DFT results

Task: estimate the HSE06 result for the In–S complex (In_Hf–S_O) in m-HfO2 (charge 0, spin 1/2, on the O site with 3 Hf at a mean 2.08 Å, about C1 symmetry, nucleus: O with 2 Hf at 2.06 to 2.07 Å, 1 In at 2.34 Å and 1 S at 2.36 Å, 2.36 Å from the atom with the most spin) (remark: this charge is never the stable one).
Answer: ¹⁷O Fermi contact term -65.9 MHz, ¹⁷O anisotropic HFCC A_aniso (A∥ = A_iso + 2A_aniso) -59.6 MHz, nuclear quadrupole coupling constant of ¹⁷O -5.05 MHz, quadrupole asymmetry parameter 0.41, ∫(ρ↑ − ρ↓) dV over the atom's Voronoi cell 0.360 electrons and Ns↑ − Ns↓ in the atom's PAW sphere 0.010 electrons